Calculated properties

Crystal & System & Functional & Remark & avg. ICOHP (Rh–Rh back bonds, intact), before modification, surface Rh binding 2 added Br [eV] & Average back-bond ICOHP to Rh after surface modification (unbroken bonds, surface Rh with 2 added Br) [eV] \\
\hline
initially bare Rh(100), after adsorbing 13.9 Br per nm² & 1.15 nm² cell & r²SCAN+rVV10 & a rebuilt layer, which a real surface needn't reach; from a provisional projection; its electronic state is in doubt & -1.31 & -1.30 \\